We ran RPA@r²SCAN on Ti2SrBaO6 (R3m) and found that its formation energy per atom is -3.4 eV atom⁻¹. When Ag4Zn4Pt (Cm) is calculated with r2SCAN meta-GGA, the formation energy per atom is -0.1 eV atom⁻¹.